Simulation summary

A Ga atom (bonded to 4 O at 1.84 to 1.88 Å) in low-density a-InGaZnO4 model with ρ = 4.75 g·cm⁻³ (sample 8, generated by quenching, no defect introduced) was studied in DFT (r2SCAN) (remark: such values missed their lab check; a learned potential made the glass), where its quadrupole interaction constant C_Q of the ⁷¹Ga nucleus equals -9.0 MHz and its asymmetry parameter of the nuclear quadrupole interaction equals 0.88.